{"compound": "monoclinic Ca2Ag2Al3Ga3", "space_group": "C2", "method": "DFT (r2SCAN)", "remark": "doubtful", "excess enthalpy over a mechanical mixture of I4mm CaAgGa3 and I4mm CaAgAl3 [meV/atom]": -50.02}